Simulation summary

We ran crystal optics for second-harmonic generation (r2SCAN+rVV10's bands, shifted to HSE06's gap) on TlGeF3 (P1, #1) (wavelength: 1064) and found that its walk-off angle ρ for the best phase-matched direction at 1064 nm is 2.1 degrees, its birefringence at 1064 nm is 0.119 and its shortest phase-matching SHG output wavelength is 309 nm.